Simulation summary

LaAu$_2$Ga in P6$_3$/mmc by r2SCAN -> modulus of the gold nuclear quadrupole coupling e²Qq/h 94.5 MHz, highest zero-field quadrupole resonance frequency of the Au nuclei 47.3 MHz
SrOs2F11 in I4/mcm by r2SCAN -> modulus of the osmium nuclear quadrupole coupling e²Qq/h 369 MHz, highest zero-field quadrupole resonance frequency of the Os nuclei 211 MHz
Lu2Au2In in P4/mbm by r2SCAN -> modulus of the gold nuclear quadrupole coupling e²Qq/h 219 MHz, highest zero-field quadrupole resonance frequency of the Au nuclei 126 MHz
La$_2$Ni$_4$IrSn$_3$ in P$\bar{4}$m2 by r2SCAN -> modulus of the iridium nuclear quadrupole coupling e²Qq/h 57.3 MHz, highest zero-field quadrupole resonance frequency of the Ir nuclei 28.7 MHz
ZrIr in Cmcm by r2SCAN -> modulus of the iridium nuclear quadrupole coupling e²Qq/h 197 MHz, highest zero-field quadrupole resonance frequency of the Ir nuclei 105 MHz
SrBiO$_3$ in R$\bar{3}$ by r2SCAN -> modulus of the bismuth nuclear quadrupole coupling e²Qq/h 67.3 MHz, highest zero-field quadrupole resonance frequency of the Bi nuclei 11.2 MHz
mercury(II) orthoborate in R$\bar{3}$c by r²SCAN+rVV10 -> modulus of the boron nuclear quadrupole coupling e²Qq/h 2.51 MHz, highest zero-field quadrupole resonance frequency of the B nuclei 1.25 MHz
CaAu$_2$F$_8$ in I422 by r2SCAN -> modulus of the gold nuclear quadrupole coupling e²Qq/h 330 MHz, highest zero-field quadrupole resonance frequency of the Au nuclei 165 MHz
RbHg$_2$ in Imma by r2SCAN -> modulus of the mercury nuclear quadrupole coupling e²Qq/h 53.9 MHz, highest zero-field quadrupole resonance frequency of the Hg nuclei 27.2 MHz
NiAuBi$_3$ in P2$_1$/m by r²SCAN+rVV10 -> modulus of the gold nuclear quadrupole coupling e²Qq/h 139 MHz, highest zero-field quadrupole resonance frequency of the Au nuclei 69.4 MHz
CsAu$_2$AsSe$_4$ in I222 by r²SCAN+rVV10 -> modulus of the gold nuclear quadrupole coupling e²Qq/h 571 MHz, highest zero-field quadrupole resonance frequency of the Au nuclei 289 MHz
Sr$_2$AuGa$_4$Ge$_3$ in P$\bar{4}$m2 by r2SCAN -> modulus of the gold nuclear quadrupole coupling e²Qq/h 203 MHz, highest zero-field quadrupole resonance frequency of the Au nuclei 102 MHz